{"compound": "Rh₂ZnIn₅(001)", "space_group": "P4₂/m", "system": "7.1 Å film", "method": "vdW-DF3-opt2", "D(E) averaged from about 0.2 eV below to about 0.2 eV above E_F [states/eV per atom]": 0.573}